Simulation summary

Within r²SCAN, the Ag4Pd5Mg (110) surface (#123) (8.9 Å film) is found to have a mean distance to the nearest neighbour of 2.709 Å, a distance between the film's outermost nuclei of 7.068 Å and a shortest distance between two atoms of 2.601 Å.
Within r²SCAN, the NiRuTa2Si2 (11-20) surface (#160) (6.1 Å film) is found to have a mean distance to the nearest neighbour of 2.396 Å, a distance between the film's outermost nuclei of 4.088 Å and a shortest distance between two atoms of 2.295 Å.
The (100) surface of Co2Pd2Ni5 (C2/m) (15.4 Å film) was studied in GGA-PBEsol, where its mean distance to the nearest neighbour equals 2.428 Å, its distance between the film's outermost nuclei equals 14.58 Å and its shortest distance between two atoms equals 2.336 Å.
A slab model of the (110) surface of RuWTa4 (about 9 Å thick, with Os for the outermost Ru) was studied in GGA-PBEsol, where its mean distance to the nearest neighbour equals 2.678 Å, its height between the outermost atoms equals 6.725 Å and its distance from a replaced site to the nearest atom of the rest of the film equals 2.569 Å.
Within GGA-PBEsol, the (110) surface of Ta2VFe (P4/mmm) (4.3 Å film) is found to have a mean distance to the nearest neighbour of 2.432 Å, a distance between the film's outermost nuclei of 2.216 Å and a shortest distance between two atoms of 2.403 Å.
the Ga2Zn2Sc (100) surface (#139) (3.9 Å film) was studied in r²SCAN, where its mean distance to the nearest neighbour equals 2.572 Å, its distance between the film's outermost nuclei equals 2.511 Å and its shortest distance between two atoms equals 2.513 Å.
the HgNaF3 (11-20) surface (#161) (8.8 Å film) was studied in HSE, where its mean distance to the nearest neighbour equals 2.176 Å, its distance between the film's outermost nuclei equals 7.670 Å and its shortest distance between two atoms equals 2.048 Å.
Within HSE06+D3, a 2D sheet of Sn3S3Se2Te (#8) (2 layers) is found to have a mean distance to the nearest neighbour of 2.638 Å, a height between the outermost atoms of 9.658 Å and a mean spacing of the layers of 6.378 Å.
Within GGA-PBEsol, the Al3Mn2Si2 (010) surface (#8) (6.0 Å film) is found to have a mean distance to the nearest neighbour of 2.429 Å, a distance between the film's outermost nuclei of 5.204 Å and a shortest distance between two atoms of 2.367 Å.
The (001) surface plane of molybdenum disilicide (MoSi2) (#62) (8.4 Å film) was studied in r²SCAN, where its mean distance to the nearest neighbour equals 2.483 Å, its distance between the film's outermost nuclei equals 6.871 Å and its shortest distance between two atoms equals 2.439 Å.
Within r²SCAN, the PtIrZr2Si2 (100) surface (#31) (7.8 Å film) is found to have a mean distance to the nearest neighbour of 2.495 Å, a distance between the film's outermost nuclei of 6.305 Å and a shortest distance between two atoms of 2.327 Å.
Within r2SCAN+D3(BJ), a 2D sheet of PdPt3Se8 (#166) (2 layers) is found to have a mean distance to the nearest neighbour of 2.505 Å, a height between the outermost atoms of 8.392 Å and a mean spacing of the layers of 5.738 Å.